First-principles data

ordered Sn0.25Ge0.75 (P-4m2, no. 115), uniaxial strain ε = +2% along [110]
functional: LDA
calculated band-gap energy: 0.00 eV

SbBP2 (P-3m1, no. 164), at the lattice parameters of AlBP2
functional: PBE+D3(BJ)
density of states N(E) averaged over approximately EF ± 0.2 eV: 0.310 states/eV per atom

LaYTi2O6 (P3m1, no. 156), at the lattice parameters of LaYSc2O6
functional: PBEsol
avg. NN distance rNN: 2.165 Å
average Ti-site bond length (4 nearest neighbors): 2.084 Å

Pb2ZrTiO6 (R3m, no. 160), -3% [0001] uniaxial strain, lateral dimensions fixed
functional: PBEsol
avg. NN distance rNN: 2.057 Å
shortest Pb–neighbor distance in the first coordination shell: 2.464 Å
maximum distance from Pb to its first-shell neighbors: 2.510 Å